DFT results

1. indium(III) fluoride [R-3c]: DFT-r2SCAN formation energy per atom -2.80 eV/atom [lab value: formation enthalpy = -1189 kJ/mol]
2. RuAsTe [P2_1/c]: DFT-HSE06 formation energy per atom -0.61 eV/atom
3. La2Hg3Sn3 [Pmmm]: DFT-r2SCAN formation energy per atom -0.54 eV/atom
4. Ge2Se3 [P2_1/c]: optB86b-vdW formation energy per atom -0.17 eV/atom
5. NdIrGe [Pnma]: DFT-r2SCAN formation energy per atom -0.90 eV/atom
6. Zr3O3N2 [Cmcm]: r2SCAN+rVV10 formation energy per atom -2.94 eV/atom
7. Zr3Co4Ge2Si2 [Immm]: DFT-r2SCAN formation energy per atom -0.72 eV/atom
8. NbPt6Ga [P4/mmm]: DFT-r2SCAN formation energy per atom -0.61 eV/atom